θ-Al2O3 in C2/m, Ga on Al's site next to a vacancy of Al, charge -2, spin 1/2, on the Al site with 4 O at a mean 1.77 Å and the Al site with 4 O at a mean 1.77 Å, about C1 symmetry, nucleus: Al with 6 O at 1.84 to 1.97 Å, part of the defect, 3.54 Å from the atom with the most spin
functional: r2SCAN on HSE06 geometries
quadrupole coupling constant CQ(²⁷Al): 5.43 MHz
spin-up minus spin-down electron count in the atom's Voronoi cell: 0.000 electrons